r2SCAN run on Ti2Mn4Ga3 in C2/m, No. 12 finished: formation energy from the elements = -0.3 eV per atom
r2SCAN run on NbMoB2 in Amm2 finished: formation energy from the elements = -0.7 eV per atom